| Compound | Symmetry | System | Theory | Remark | Result |
|---|---|---|---|---|---|
| HfNbCS(11-20) surface | P-6m2 | t_film = 8.3 Å | DFT-PBEsol | - | density of states within about 0.2 eV of the Fermi level 0.403 states/eV per atom |
| Y2Sb | - | (001) slab, roughly 8 angstroms thick | DFT (LDA) | - | density of states within about 0.2 eV of the Fermi level 0.861 states/eV per atom |
| Fr2TaCl6 | Fm-3m | - | r2SCAN-L | - | density of states within about 0.2 eV of the Fermi level 1.376 states/eV per atom |
| Mn2Fe3 | C2/m | - | DFT-r2SCAN | - | density of states within about 0.2 eV of the Fermi level 0.963 states/eV per atom; spin polarisation near the Fermi level 56.77 %; largest spin moment on one atom 2.427 μB |
| BaPd2Ge | P63/mmc | (11-20) surface, 10.9 Å film | vdW-DF3-opt1 | doubtful | density of states within about 0.2 eV of the Fermi level 0.678 states/eV per atom |
| BaLa2Pt(11-20) surface | R-3m | t_film = 8.4 Å | HISS | - | density of states within about 0.2 eV of the Fermi level 1.291 states/eV per atom |
| Ti5WGe2Si2(010) surface | Cmmm | t_film = 8.7 Å | DFT-r2SCAN | - | density of states within about 0.2 eV of the Fermi level 0.812 states/eV per atom |
| CaPd4In2 | - | (100) film, about 12 Å thick (on the ordered crystal's own axes) | HSEsol | - | density of states within about 0.2 eV of the Fermi level 0.329 states/eV per atom |
| MoCoNi2(100) surface | I4/mmm | t_film = 5.2 Å | DFT-PBEsol | - | density of states within about 0.2 eV of the Fermi level 1.273 states/eV per atom; spin polarisation near the Fermi level -26.53 %; largest spin moment on one atom 1.228 μB |
| HfMoAs | P-62m | - | DFT-HSE06 | - | density of states within about 0.2 eV of the Fermi level 0.266 states/eV per atom |
| HfIn2 | - | (010) slab, roughly 14 angstroms thick | DFT-r2SCAN | - | density of states within about 0.2 eV of the Fermi level 0.341 states/eV per atom |
| TiNb10(001) surface | C2/m | t_film = 18.5 Å | MS-PBEl | - | density of states within about 0.2 eV of the Fermi level 1.440 states/eV per atom |
| YNiCu | Pmma | (100) surface, 10.0 Å film | WC | doubtful | density of states within about 0.2 eV of the Fermi level 0.691 states/eV per atom |
| Zr2NiSi2 | C2/m | (010) surface, 7.7 Å film | EV93 | - | density of states within about 0.2 eV of the Fermi level 0.737 states/eV per atom |
| double perovskite strontium cobalt tungstate(100) surface | I4/m | t_film = 11.0 Å | DFT (LDA) | not the ground state | density of states within about 0.2 eV of the Fermi level 0.474 states/eV per atom; spin polarisation near the Fermi level -99.91 %; largest spin moment on one atom 2.491 μB |
| Ca2PtAu | Amm2 | (010) surface, 5.8 Å film | r2SCAN+SOC | - | density of states within about 0.2 eV of the Fermi level 0.361 states/eV per atom |
| Ag2ZnIn | I4/mmm | (100) surface, 8.3 Å film | DFT-HSE06 | - | density of states within about 0.2 eV of the Fermi level 0.307 states/eV per atom |
| SnPtGe(110) surface | F-43m | t_film = 4.4 Å | HISS | - | density of states within about 0.2 eV of the Fermi level 0.315 states/eV per atom |
| RbMoTeO6(11-20) surface | P312 | t_film = 5.3 Å | DFT (LDA) | doubtful: the cell's symmetry or starting geometry may have kept it from a lower structure | density of states within about 0.2 eV of the Fermi level 0.043 states/eV per atom |
| Sr2Zr2Sb2OF2(100) surface | I4/mmm | t_film = 6.5 Å | DFT-PBEsol | - | density of states within about 0.2 eV of the Fermi level 0.443 states/eV per atom |
| Ir3Zn2Ga | Cmmm | (010) surface, 6.4 Å film | DFT (LDA) | - | density of states within about 0.2 eV of the Fermi level 0.807 states/eV per atom |
| Ti2TaSb | P4/mmm | (110) surface, 4.9 Å film | SOGGA | - | density of states within about 0.2 eV of the Fermi level 1.524 states/eV per atom |
| VW(110) surface | Fd-3m | t_film = 8.7 Å | AM05 | - | density of states within about 0.2 eV of the Fermi level 1.017 states/eV per atom |
| YIr4Ge6 | I-42m | (001) surface, 8.9 Å film | DFT-PBEsol | - | density of states within about 0.2 eV of the Fermi level 0.377 states/eV per atom |